Relaxed structures from a DFT study of these cases, among others:
- the reaction O(surface) + 2 HF(g) → 2 F(surface) + H2O(g) on initially bare bixbyite In2O3(111), after replacing 0.6 O per nm² by 2 F each
- the reaction O(surface) + F2(g) → 2 F(surface) + 1/2 O2(g) on initially bare bixbyite In2O3(111), after replacing 0.6 O per nm² by 2 F each
- the reaction O(surface) + 2 HF(g) → 2 F(surface) + H2O(g) on initially bare bixbyite In2O3(111), after replacing 1.7 O per nm² by 2 F each
- the reaction O(surface) + F2(g) → 2 F(surface) + 1/2 O2(g) on initially bare bixbyite In2O3(111), after replacing 1.7 O per nm² by 2 F each
- the removal of one surface atom as InF3(g) on initially bare bixbyite In2O3(111), after replacing 1.7 O per nm² by 2 F each
- the reaction O(surface) + 2 HF(g) → 2 F(surface) + H2O(g) on initially bare bixbyite In2O3(111), after replacing 3.4 O per nm² by 2 F each
- the reaction O(surface) + F2(g) → 2 F(surface) + 1/2 O2(g) on initially bare bixbyite In2O3(111), after replacing 3.4 O per nm² by 2 F each
- the removal of one surface atom as InF3(g) on initially bare bixbyite In2O3(111), after replacing 3.4 O per nm² by 2 F each

They can include metastable forms and reference structures, such as a clean host or a free molecule. Learned potentials proposed many of the starting structures, and made any amorphous part.

The surface at one coverage (F2In48O71), relaxed in r2SCAN+rVV10 with the first 40 atoms held:
121
Lattice="14.3236 0 0 -7.1618 12.4046 0 0 0 27" pbc="T T F"
O -0.072 6.263 2
O 1.769 9.211 2
O -1.705 9.331 2
O 3.417 6.011 2.369
O -3.668 6.436 2.37
O 0.243 12.359 2.369
O 10.505 0.03 2.508
O 8.788 2.981 2.468
O 1.933 3.287 2.508
O 5.347 3.3 2.468
O 7.343 6.12 2.468
O 9.039 9.083 2.508
In -0.003 8.268 2.784
In 6.966 1.944 2.857
In 9.152 5.06 2.857
In 5.36 5.396 2.857
In -1.804 5.543 2.966
In 3.259 8.071 2.965
In -1.463 11.191 2.966
In 10.611 2.016 3.104
In 3.6 2.203 3.105
In 1.517 5.307 3.093
In 7.267 8.181 3.105
In -3.327 8.433 3.094
In 1.802 11.065 3.093
In 0.326 2.225 3.333
In -5.4 11.005 3.333
In 5.066 11.575 3.333
O 1.904 0.682 3.372
O 12.775 1.308 3.37
O 6.798 10.41 3.373
O 5.116 0.781 3.595
O 11.085 4.04 3.595
O 5.277 7.579 3.595
O -0.346 4.232 3.854
O 3.665 9.989 3.854
O -3.326 10.585 3.854
O 1.596 7.308 4.069
O -1.633 7.364 4.07
O 0.03 10.133 4.069
O 7.197 2.226 4.944
O 8.804 5.19 4.942
O 5.446 5.051 4.956
O 10.525 1.825 5.224
O 3.478 2.381 5.233
O 7.485 8.214 5.235
O 1.984 11.638 5.336
O 1.925 4.861 5.38
O -3.918 8.3 5.363
O 0.28 1.967 5.482
O -5.604 11.137 5.478
O 5.281 11.678 5.474
In 5.596 7.114 5.739
In 2.053 0.831 5.803
In 5.363 1.27 5.782
In 10.532 4 5.751
In 6.849 10.221 5.806
In 12.552 1.335 5.904
In -0.009 4.119 5.986
In 7.156 4.159 5.968
In -3.575 10.334 5.972
In 3.569 10.356 5.976
In 8.684 1.168 6.095
In 1.74 6.914 6.122
In -2.044 7.444 6.115
In 0.304 10.465 6.125
In 3.789 4.271 6.196
In 8.973 6.985 6.185
O -0.311 6.271 6.485
O 1.917 9.001 6.495
O -1.58 9.523 6.468
O -1.945 3.366 6.627
O 5.177 9.024 6.55
O -3.263 12.371 6.572
O 6.835 0.051 6.729
O 10.861 5.891 6.71
O 3.804 6.449 6.717
O 5.514 3.119 6.985
O 8.864 3.314 6.953
O 7.092 6.096 6.983
O 1.655 0.932 7.851
O 7.06 10.562 7.898
O 12.625 0.863 7.986
O 9.08 0.831 8.099
O 0.33 4.024 8.11
O -3.835 10.102 8.102
O 3.587 10.673 8.143
O 9.2 7.509 8.34
O 3.238 4.211 8.352
O 0.369 10.218 8.482
In -0.332 6.035 8.621
O 1.546 6.956 8.59
O -1.906 7.589 8.588
In 2.102 9.107 8.649
In -1.748 9.679 8.606
In 5.352 9.491 8.738
In 10.725 6.086 8.84
In 3.698 6.22 8.845
In -3.775 12.25 8.847
In -1.57 2.935 8.894
In 0.045 0.042 9.043
In 7.279 0.008 8.961
In 1.805 2.736 8.986
In 8.955 2.9 9.042
In 8.624 9.498 8.97
In 10.821 0.183 9.088
In 5.21 3.166 9.09
In 7.356 6.314 9.083
O -1.948 4.972 9.438
O 3.823 8.209 9.44
O -1.806 11.604 9.408
O 7.02 2.126 9.473
O 8.984 4.994 9.479
O 5.539 5.269 9.468
O 3.665 1.833 9.586
O 10.864 2.247 9.648
O 6.917 8.32 9.56
O 0.056 1.979 9.93
O -5.479 11.373 9.9
F 5.399 11.41 10.021
F 1.911 11.91 10.274

The surface at one coverage (F6In48O69), relaxed in r2SCAN+rVV10 with the first 40 atoms held:
123
Lattice="14.3236 0 0 -7.1618 12.4046 0 0 0 27" pbc="T T F"
O -0.072 6.263 2
O 1.769 9.211 2
O -1.705 9.331 2
O 3.417 6.011 2.369
O -3.668 6.436 2.37
O 0.243 12.359 2.369
O 10.505 0.03 2.508
O 8.788 2.981 2.468
O 1.933 3.287 2.508
O 5.347 3.3 2.468
O 7.343 6.12 2.468
O 9.039 9.083 2.508
In -0.003 8.268 2.784
In 6.966 1.944 2.857
In 9.152 5.06 2.857
In 5.36 5.396 2.857
In -1.804 5.543 2.966
In 3.259 8.071 2.965
In -1.463 11.191 2.966
In 10.611 2.016 3.104
In 3.6 2.203 3.105
In 1.517 5.307 3.093
In 7.267 8.181 3.105
In -3.327 8.433 3.094
In 1.802 11.065 3.093
In 0.326 2.225 3.333
In -5.4 11.005 3.333
In 5.066 11.575 3.333
O 1.904 0.682 3.372
O 12.775 1.308 3.37
O 6.798 10.41 3.373
O 5.116 0.781 3.595
O 11.085 4.04 3.595
O 5.277 7.579 3.595
O -0.346 4.232 3.854
O 3.665 9.989 3.854
O -3.326 10.585 3.854
O 1.596 7.308 4.069
O -1.633 7.364 4.07
O 0.03 10.133 4.069
O 7.235 2.205 4.924
O 5.451 5.032 4.924
O 8.791 5.163 4.924
O 10.536 1.831 5.22
O 3.477 2.361 5.22
O 7.465 8.209 5.22
O 1.913 4.852 5.343
O -3.918 8.318 5.343
O 1.998 11.635 5.343
O 0.287 1.963 5.5
O -5.608 11.17 5.5
O 5.313 11.672 5.5
In 2.051 0.861 5.844
In 5.391 1.261 5.755
In 12.547 1.346 5.844
In 10.53 4.039 5.755
In 5.556 7.1 5.755
In 6.879 10.194 5.844
In 0.012 4.12 5.988
In 7.159 4.133 5.958
In -3.602 10.33 5.988
In 3.582 10.355 5.988
In 8.702 1.165 6.095
In 3.817 4.281 6.096
In 1.745 6.912 6.13
In 8.959 6.954 6.095
In -2.05 7.433 6.131
In 0.298 10.46 6.13
O -0.313 6.222 6.49
O 1.925 9.022 6.49
O -1.619 9.561 6.49
O -1.944 3.378 6.575
O 5.203 9.033 6.575
O -3.267 12.394 6.575
O 6.847 0.045 6.732
O 10.856 5.907 6.732
O 3.775 6.448 6.732
O 5.578 3.056 6.943
O 8.883 3.303 6.943
O 7.017 6.042 6.943
O 1.662 0.959 7.977
O 12.657 0.96 7.978
O 7.159 10.482 7.978
O 9.117 0.828 8.094
O 3.318 4.09 8.094
O 9.042 7.482 8.094
O 0.241 3.905 8.188
O -3.903 10.238 8.187
O 3.654 10.661 8.188
O 1.492 6.96 8.499
O -1.883 7.628 8.499
O 0.383 10.216 8.499
In -0.356 6.028 8.643
In 2.114 9.082 8.643
In -1.766 9.695 8.642
In -1.72 3.058 8.761
In 5.368 9.387 8.761
In -3.657 12.36 8.761
In 14.321 -0.001 8.862
In 7.324 0.01 8.958
In 8.953 2.953 9.037
In 5.24 3.17 9.037
In 3.506 6.052 8.958
In 7.284 6.278 9.037
In 10.647 6.338 8.958
In 10.832 0.184 9.105
In 1.902 2.927 9.106
In 8.743 9.289 9.105
O -2.031 5.05 9.406
O 3.799 8.121 9.406
O -1.775 11.634 9.406
O 7.045 2.122 9.457
O 8.958 5.04 9.456
O 5.474 5.238 9.457
O 3.683 1.858 9.641
O 10.867 2.261 9.642
O 6.927 8.281 9.642
F 0.069 1.879 10.008
F -5.568 11.402 10.007
F 5.495 11.523 10.008
F 2.197 4.743 10.294
F -4.154 8.126 10.294
F 1.949 11.937 10.295

The surface at one coverage (F12In48O66), relaxed in r2SCAN+rVV10 with the first 40 atoms held:
126
Lattice="14.3236 0 0 -7.1618 12.4046 0 0 0 27" pbc="T T F"
O -0.072 6.263 2
O 1.769 9.211 2
O -1.705 9.331 2
O 3.417 6.011 2.369
O -3.668 6.436 2.37
O 0.243 12.359 2.369
O 10.505 0.03 2.508
O 8.788 2.981 2.468
O 1.933 3.287 2.508
O 5.347 3.3 2.468
O 7.343 6.12 2.468
O 9.039 9.083 2.508
In -0.003 8.268 2.784
In 6.966 1.944 2.857
In 9.152 5.06 2.857
In 5.36 5.396 2.857
In -1.804 5.543 2.966
In 3.259 8.071 2.965
In -1.463 11.191 2.966
In 10.611 2.016 3.104
In 3.6 2.203 3.105
In 1.517 5.307 3.093
In 7.267 8.181 3.105
In -3.327 8.433 3.094
In 1.802 11.065 3.093
In 0.326 2.225 3.333
In -5.4 11.005 3.333
In 5.066 11.575 3.333
O 1.904 0.682 3.372
O 12.775 1.308 3.37
O 6.798 10.41 3.373
O 5.116 0.781 3.595
O 11.085 4.04 3.595
O 5.277 7.579 3.595
O -0.346 4.232 3.854
O 3.665 9.989 3.854
O -3.326 10.585 3.854
O 1.596 7.308 4.069
O -1.633 7.364 4.07
O 0.03 10.133 4.069
O 7.211 2.208 4.935
O 5.565 5.05 4.933
O 8.806 5.089 4.946
O 3.486 2.409 5.206
O 7.49 8.192 5.219
O 10.547 1.825 5.253
O 1.928 4.883 5.335
O -3.915 8.28 5.29
O 1.976 11.612 5.335
O 0.271 1.988 5.514
O -5.625 11.183 5.479
O 5.31 11.683 5.512
In 5.38 1.302 5.737
In 2.031 0.884 5.839
In 10.521 3.948 5.845
In 5.639 7.09 5.764
In 12.541 1.339 5.937
In -0.022 4.218 5.933
In 6.883 10.22 5.871
In 7.187 4.105 6.019
In 3.857 4.313 6.015
In 8.989 6.923 6.021
In -3.612 10.337 5.954
In 3.554 10.299 5.974
In 8.697 1.1 6.121
In 1.789 6.936 6.134
In -2.059 7.433 6.142
In 0.249 10.387 6.152
O 3.891 0.047 6.516
O 1.911 9.013 6.542
O -1.703 9.533 6.544
O -1.861 3.399 6.646
O -0.315 6.27 6.579
O 5.255 8.998 6.551
O 6.814 0.057 6.675
O 3.896 6.354 6.744
O 10.785 5.865 6.755
O 5.517 3.133 7.013
O 8.811 3.153 6.983
O 7.19 6.064 7.053
F 9.2 7.879 7.87
O 1.652 0.976 7.963
F 0.513 3.926 7.993
F 3.099 4.019 7.962
O -4.051 10.382 8.027
O 7.1 10.602 8.021
O 12.387 0.986 8.112
O 3.697 10.551 8.067
O 9.113 0.634 8.184
O 1.709 6.886 8.299
O 0.24 10.229 8.354
O -2.069 7.551 8.453
In 3.466 0.01 8.691
In 5.365 9.379 8.736
In -0.206 6.49 8.837
In -2.062 9.604 8.779
In -0.034 12.258 8.826
In 14.225 0.142 8.949
In -1.65 3.081 8.894
In -3.332 5.831 8.903
In 2 9.149 8.866
O 10.674 3.746 9.019
In 3.525 6.139 8.962
In 8.966 2.611 9.081
In 5.431 3.119 9.137
In 7.155 6.272 9.148
In 8.725 9.505 9.151
In 3.619 12.259 9.199
In 1.836 2.801 9.298
O 5.311 5.209 9.438
O -1.938 11.571 9.432
O 7.016 1.825 9.504
O 3.815 8.166 9.465
O 7.011 8.295 9.549
O 3.739 1.946 9.575
F 7.727 4.3 9.587
O -1.452 5.084 9.566
O -0.044 2.061 9.879
F 9.223 6.342 9.872
F 0.313 8.17 10.06
F 5.462 11.397 10.062
F -5.623 11.536 10.052
F 2.275 4.708 10.182
F -3.836 9.052 10.216
F 2.219 10.942 10.206
F 10.331 1.443 10.449

The surface at one coverage (F12In48O66), relaxed in r2SCAN+rVV10 with the first 40 atoms held:
126
Lattice="14.3236 0 0 -7.1618 12.4046 0 0 0 27" pbc="T T F"
O -0.072 6.263 2
O 1.769 9.211 2
O -1.705 9.331 2
O 3.417 6.011 2.369
O -3.668 6.436 2.37
O 0.243 12.359 2.369
O 10.505 0.03 2.508
O 8.788 2.981 2.468
O 1.933 3.287 2.508
O 5.347 3.3 2.468
O 7.343 6.12 2.468
O 9.039 9.083 2.508
In -0.003 8.268 2.784
In 6.966 1.944 2.857
In 9.152 5.06 2.857
In 5.36 5.396 2.857
In -1.804 5.543 2.966
In 3.259 8.071 2.965
In -1.463 11.191 2.966
In 10.611 2.016 3.104
In 3.6 2.203 3.105
In 1.517 5.307 3.093
In 7.267 8.181 3.105
In -3.327 8.433 3.094
In 1.802 11.065 3.093
In 0.326 2.225 3.333
In -5.4 11.005 3.333
In 5.066 11.575 3.333
O 1.904 0.682 3.372
O 12.775 1.308 3.37
O 6.798 10.41 3.373
O 5.116 0.781 3.595
O 11.085 4.04 3.595
O 5.277 7.579 3.595
O -0.346 4.232 3.854
O 3.665 9.989 3.854
O -3.326 10.585 3.854
O 1.596 7.308 4.069
O -1.633 7.364 4.07
O 0.03 10.133 4.069
O 7.18 2.243 4.914
O 8.785 5.091 4.919
O 5.42 5.043 4.976
O 10.515 1.825 5.214
O 3.453 2.356 5.218
O 7.506 8.252 5.212
O -3.898 8.322 5.308
O 1.997 11.629 5.333
O 1.918 4.869 5.373
O 0.272 1.964 5.488
O -5.617 11.159 5.504
O 5.289 11.656 5.518
In 5.697 7.105 5.724
In 2.025 0.845 5.835
In 5.366 1.262 5.762
In 12.543 1.337 5.849
In 10.501 4.014 5.764
In 6.866 10.21 5.912
In 8.662 1.174 5.989
In -0.015 4.136 5.996
In 7.14 4.112 6.016
In 9.017 6.948 6.046
In -3.596 10.33 5.989
In 3.788 4.24 6.124
In 1.597 6.942 6.094
In -2.058 7.438 6.133
In 3.562 10.327 6.052
In 0.294 10.479 6.14
F 3.732 6.59 6.357
O 12.348 3.369 6.549
O -0.378 6.213 6.529
O -1.617 9.595 6.494
O 1.892 9.028 6.557
O 5.195 8.964 6.595
O -3.274 12.402 6.57
O 6.884 0.118 6.748
O 10.826 5.886 6.712
O 7.176 6.048 6.86
O 5.524 3.039 6.984
O 8.842 3.179 7
F 9.267 0.515 7.88
O 1.63 0.956 7.95
O 12.645 0.995 7.984
O 9.085 7.601 8.035
O 7.089 10.493 8.037
O 0.222 3.887 8.123
O 3.379 4.232 8.156
O 1.678 6.779 8.221
O -3.914 10.258 8.158
O 3.718 10.617 8.27
O -1.942 7.639 8.372
O 0.362 10.325 8.426
F 5.273 6.617 8.478
In -1.761 3.121 8.726
In -1.762 9.665 8.682
In -0.254 6.133 8.777
In 1.889 8.952 8.783
In 5.252 9.139 8.795
In -3.706 12.338 8.755
In 14.296 0.024 8.892
In -3.586 6.425 8.947
In 7.462 6.446 8.938
In 1.859 2.957 9.044
In 0.091 12.367 8.98
In 5.193 3.086 9.106
In 8.837 3.173 9.13
In 8.737 9.374 9.111
In 10.935 0.157 9.164
F 6.758 4.475 9.161
In 3.353 6.042 9.327
O 7.108 1.975 9.421
O -1.949 5.096 9.418
O -1.841 11.605 9.44
O 10.727 2.271 9.463
O 9.139 5.209 9.506
O 3.603 1.847 9.611
O 3.563 8.155 9.688
O 6.971 8.335 9.723
F 0.22 8.006 9.939
F 0.089 1.914 10.002
F -5.539 11.454 10.014
F 1.733 4.824 10.23
F 5.517 11.812 10.196
F 1.931 12.113 10.208
F -4.103 8.24 10.256
F 4.54 4.696 10.467

The surface at one coverage (F18In48O63), relaxed in r2SCAN+rVV10 with the first 40 atoms held:
129
Lattice="14.3236 0 0 -7.1618 12.4046 0 0 0 27" pbc="T T F"
O -0.072 6.263 2
O 1.769 9.211 2
O -1.705 9.331 2
O 3.417 6.011 2.369
O -3.668 6.436 2.37
O 0.243 12.359 2.369
O 10.505 0.03 2.508
O 8.788 2.981 2.468
O 1.933 3.287 2.508
O 5.347 3.3 2.468
O 7.343 6.12 2.468
O 9.039 9.083 2.508
In -0.003 8.268 2.784
In 6.966 1.944 2.857
In 9.152 5.06 2.857
In 5.36 5.396 2.857
In -1.804 5.543 2.966
In 3.259 8.071 2.965
In -1.463 11.191 2.966
In 10.611 2.016 3.104
In 3.6 2.203 3.105
In 1.517 5.307 3.093
In 7.267 8.181 3.105
In -3.327 8.433 3.094
In 1.802 11.065 3.093
In 0.326 2.225 3.333
In -5.4 11.005 3.333
In 5.066 11.575 3.333
O 1.904 0.682 3.372
O 12.775 1.308 3.37
O 6.798 10.41 3.373
O 5.116 0.781 3.595
O 11.085 4.04 3.595
O 5.277 7.579 3.595
O -0.346 4.232 3.854
O 3.665 9.989 3.854
O -3.326 10.585 3.854
O 1.596 7.308 4.069
O -1.633 7.364 4.07
O 0.03 10.133 4.069
O 7.217 2.22 4.93
O 5.453 5.024 4.965
O 8.803 5.146 4.96
O 10.533 1.811 5.245
O 3.565 2.41 5.152
O 7.492 8.109 5.187
O 1.966 4.853 5.346
O -3.94 8.304 5.421
O 1.97 11.621 5.416
O 0.251 1.932 5.487
O -5.63 11.162 5.485
O 5.294 11.695 5.48
In 5.334 1.315 5.731
In 2.054 0.941 5.803
In 10.536 3.966 5.772
In 5.625 7.064 5.763
In 6.91 10.148 5.763
In 12.553 1.325 5.956
In 7.155 4.128 5.959
In 0.045 4.184 5.999
In -3.651 10.337 6.027
In 3.616 10.418 5.994
In 8.694 1.175 6.124
In 1.806 6.899 6.083
In -2.003 7.451 6.128
In 0.154 10.541 6.106
In 8.984 6.941 6.233
F 1.902 9.086 6.23
In 3.774 4.247 6.282
O -1.86 3.368 6.547
O -0.207 6.357 6.505
O 5.208 9.065 6.46
O 3.817 0.044 6.624
O 10.928 5.843 6.615
O -1.694 9.581 6.576
O 6.79 0.148 6.686
O 3.822 6.458 6.696
O 5.511 3.092 7.012
O 8.826 3.232 6.991
O 7.105 5.999 7.043
F 2.163 2.714 7.177
F 7.624 8.918 7.67
F 1.372 0.361 7.807
F 6.475 11.145 7.785
O 9.128 0.709 8.169
O 12.383 1.041 8.179
O 0.21 4.299 8.158
O 1.772 7.361 8.229
O -4.024 10.221 8.173
O 0.332 10.355 8.232
O 3.643 10.369 8.261
O 9.279 7.095 8.436
O -1.923 7.448 8.367
O 3.587 4.423 8.566
In 5.522 9.366 8.618
In -1.502 3.121 8.768
In -3.367 5.899 8.768
In -0.023 6.374 8.792
In -1.845 9.523 8.831
In -3.742 12.287 8.813
In -0.016 12.397 8.837
In 3.584 6.463 8.925
O 10.895 3.838 8.97
In 9.036 2.768 9.067
In 5.206 2.995 9.094
In 7.271 6.308 9.13
O 5.46 7.384 9.078
In 1.835 3.29 9.202
In 1.836 9.323 9.167
In 3.606 12.33 9.184
In 14.178 0.168 9.312
O 7.031 2.008 9.448
In 9.055 9.04 9.366
O -1.853 11.551 9.415
O 3.495 1.857 9.514
O 0.123 2.156 9.806
F 8.533 4.734 9.752
F 5.927 4.809 9.899
F -1.522 5.365 9.945
F 7.143 9.963 9.909
F 0.005 8.364 9.99
F 1.637 5.369 10.105
F -5.449 11.835 10.111
F 3.214 8.221 10.261
F -3.399 8.89 10.342
F 2.017 11.197 10.255
F 5.316 11.735 10.296
F 10.24 1.562 10.416
F 8.005 7.642 10.603

The surface at one coverage (F18In48O63), relaxed in r2SCAN+rVV10 with the first 40 atoms held:
129
Lattice="14.3236 0 0 -7.1618 12.4046 0 0 0 27" pbc="T T F"
O -0.072 6.263 2
O 1.769 9.211 2
O -1.705 9.331 2
O 3.417 6.011 2.369
O -3.668 6.436 2.37
O 0.243 12.359 2.369
O 10.505 0.03 2.508
O 8.788 2.981 2.468
O 1.933 3.287 2.508
O 5.347 3.3 2.468
O 7.343 6.12 2.468
O 9.039 9.083 2.508
In -0.003 8.268 2.784
In 6.966 1.944 2.857
In 9.152 5.06 2.857
In 5.36 5.396 2.857
In -1.804 5.543 2.966
In 3.259 8.071 2.965
In -1.463 11.191 2.966
In 10.611 2.016 3.104
In 3.6 2.203 3.105
In 1.517 5.307 3.093
In 7.267 8.181 3.105
In -3.327 8.433 3.094
In 1.802 11.065 3.093
In 0.326 2.225 3.333
In -5.4 11.005 3.333
In 5.066 11.575 3.333
O 1.904 0.682 3.372
O 12.775 1.308 3.37
O 6.798 10.41 3.373
O 5.116 0.781 3.595
O 11.085 4.04 3.595
O 5.277 7.579 3.595
O -0.346 4.232 3.854
O 3.665 9.989 3.854
O -3.326 10.585 3.854
O 1.596 7.308 4.069
O -1.633 7.364 4.07
O 0.03 10.133 4.069
O 7.231 2.229 4.92
O 5.445 5.028 4.935
O 8.778 5.161 4.921
O 3.49 2.333 5.237
O 7.437 8.203 5.244
O 10.576 1.848 5.251
O 1.975 4.869 5.328
O -3.943 8.261 5.337
O 1.952 11.683 5.304
O 0.318 1.97 5.533
O -5.599 11.072 5.476
O 5.296 11.7 5.541
In 5.346 1.273 5.754
In 10.576 4.006 5.753
In 5.563 7.142 5.766
In 2.008 0.808 5.896
In 7.158 4.138 5.93
In 6.855 10.22 5.862
In 12.585 1.347 6.029
In 0.069 4.197 5.969
In -3.612 10.239 5.986
In 3.48 10.359 5.962
In 8.727 1.201 6.079
In 8.93 6.94 6.118
In 1.795 7.004 6.105
In -2.022 7.349 6.109
In 0.171 10.499 6.107
In 3.816 4.259 6.152
O -0.198 6.32 6.516
O 1.751 9.11 6.51
O -1.834 3.445 6.563
O 5.144 9.123 6.582
O -1.674 9.449 6.573
O -3.312 12.289 6.584
O 6.856 0.128 6.667
O 10.81 5.883 6.659
O 3.803 6.454 6.667
O 5.598 3.062 6.977
O 8.88 3.339 6.962
O 7 6.017 6.972
F -6.642 12.25 7.49
F 2.488 1.76 7.841
F 7.284 9.546 8.006
O 0.392 4.194 8.108
O 3.358 10.594 8.092
O 9.148 0.936 8.158
O 12.323 1.183 8.169
O 9.019 7.303 8.231
O -3.864 10.109 8.226
O 3.509 4.197 8.286
O 1.802 7.174 8.364
O -1.917 7.267 8.367
O 0.033 10.465 8.379
In -1.441 3.187 8.812
In 10.701 6.135 8.849
In -0.019 6.254 8.755
In -1.759 9.295 8.798
In 1.723 9.309 8.764
In 5.079 9.45 8.823
In -3.431 12.145 8.755
In 7.302 0.114 8.852
In 3.59 6.218 8.869
In 5.168 2.95 9.024
In 9.32 2.96 8.986
In 7.127 6.42 9.017
O 5.383 0.886 9.108
O 11.029 4.113 9.086
O 5.278 7.402 9.087
In 3.654 12.394 9.169
In 1.826 3.227 9.341
In 9.012 9.089 9.358
In 14.244 0.088 9.476
F 7.361 2.452 9.608
F 8.611 4.998 9.609
F 5.825 4.824 9.717
O 5.405 11.296 9.766
F 2.127 0.282 9.877
O 0.094 2.118 9.869
F -0.03 8.304 9.864
F -1.095 5.125 10.091
F 3.274 8.835 10.064
F -2.216 10.823 10.111
F 1.72 11.641 10.121
F 2.067 5.224 10.211
F -3.695 7.969 10.221
F 8.024 10.635 10.277
F 10.428 1.709 10.366
F 3.562 2.639 10.406
F 7.68 7.859 10.461

The surface at one coverage (F24In48O60), relaxed in r2SCAN+rVV10 with the first 40 atoms held:
132
Lattice="14.3236 0 0 -7.1618 12.4046 0 0 0 27" pbc="T T F"
O -0.072 6.263 2
O 1.769 9.211 2
O -1.705 9.331 2
O 3.417 6.011 2.369
O -3.668 6.436 2.37
O 0.243 12.359 2.369
O 10.505 0.03 2.508
O 8.788 2.981 2.468
O 1.933 3.287 2.508
O 5.347 3.3 2.468
O 7.343 6.12 2.468
O 9.039 9.083 2.508
In -0.003 8.268 2.784
In 6.966 1.944 2.857
In 9.152 5.06 2.857
In 5.36 5.396 2.857
In -1.804 5.543 2.966
In 3.259 8.071 2.965
In -1.463 11.191 2.966
In 10.611 2.016 3.104
In 3.6 2.203 3.105
In 1.517 5.307 3.093
In 7.267 8.181 3.105
In -3.327 8.433 3.094
In 1.802 11.065 3.093
In 0.326 2.225 3.333
In -5.4 11.005 3.333
In 5.066 11.575 3.333
O 1.904 0.682 3.372
O 12.775 1.308 3.37
O 6.798 10.41 3.373
O 5.116 0.781 3.595
O 11.085 4.04 3.595
O 5.277 7.579 3.595
O -0.346 4.232 3.854
O 3.665 9.989 3.854
O -3.326 10.585 3.854
O 1.596 7.308 4.069
O -1.633 7.364 4.07
O 0.03 10.133 4.069
O 7.195 2.212 4.946
O 5.357 5.056 4.994
O 8.768 5.118 4.952
O 10.499 1.853 5.227
O 3.479 2.36 5.191
O 7.506 8.165 5.221
O 1.978 4.926 5.423
O -3.939 8.254 5.368
O 1.967 11.693 5.389
O 0.301 1.952 5.508
O -5.628 11.088 5.465
O 5.257 11.716 5.478
In 5.279 1.264 5.75
In 5.684 7.112 5.72
In 10.526 3.961 5.785
In 6.869 10.212 5.844
In 2.03 0.843 5.907
In 12.545 1.341 5.936
In 7.117 4.102 5.948
In 0.06 4.154 5.997
In -3.583 10.266 5.995
In 3.524 10.382 5.994
In 1.662 7.056 6.096
In -2.052 7.353 6.098
In 0.22 10.495 6.11
In 8.686 1.174 6.198
In 3.75 4.186 6.235
In 8.974 6.911 6.197
O -0.26 6.264 6.484
O 5.17 9.059 6.451
O -1.594 9.454 6.482
O 6.756 0.101 6.63
O -1.859 3.356 6.599
F 3.781 6.632 6.556
O 1.835 9.148 6.556
O -3.343 12.31 6.592
O 10.851 5.814 6.684
O 5.516 3.07 7.017
O 8.81 3.225 7.019
O 7.033 5.981 6.98
F 2.422 2.254 7.624
F 11.289 1.161 7.793
F 6.198 11.265 7.814
F -5.738 12.244 7.751
F 7.481 9.15 7.896
F -0.532 1.456 8.227
O 0.292 4.227 8.169
O 1.787 7.155 8.247
O -3.704 9.948 8.16
O 3.477 4.456 8.339
O 9.101 7.128 8.341
O -1.902 7.333 8.294
O 3.572 10.499 8.255
O 8.757 0.758 8.392
O 0.111 10.492 8.374
In 5.321 9.335 8.619
In -0.044 6.299 8.745
In -1.694 9.341 8.702
In 6.773 0.102 8.778
In -1.534 3.251 8.818
In -3.485 6.063 8.926
O 5.302 7.308 8.9
In 1.793 9.317 8.871
In -3.861 12.011 8.918
O 4.896 0.941 9.069
In 9.108 2.86 9.069
In 4.999 3.035 9.068
O 10.886 3.962 9.068
In 7.161 6.347 9.055
In 3.489 6.354 9.183
In 1.734 3.305 9.403
In -5.198 9.017 9.413
In 3.332 12.304 9.35
In 7.243 12.124 9.486
F 7.05 2.387 9.61
F 8.46 4.807 9.721
F 5.771 4.855 9.829
F 0.022 8.29 9.843
F 1.68 1.186 9.925
F -1.482 5.37 9.952
O -5.389 10.995 10.029
F -2.006 10.953 9.994
F 12.444 0.256 10.141
F 3.186 8.319 10.127
F 6.234 10.275 10.197
F 1.817 5.367 10.253
F -3.634 7.832 10.304
F 2.04 10.977 10.347
F -0.171 2.942 10.406
F 10.075 1.629 10.501
F 3.483 3.017 10.546
F 7.683 7.837 10.46
